DFT results

* intermetallic Mg3Pd3In2 (Immm): r2SCAN volume 18.6 Å3/atom
* CsPtAtO6 (P312): r2SCAN volume 18.8 Å3/atom
* intermetallic Hf4PtCu (Cmmm): r2SCAN volume 19.0 Å3/atom
* Cs2Mg3H8 (C2/m): r2SCAN volume 16.8 Å3/atom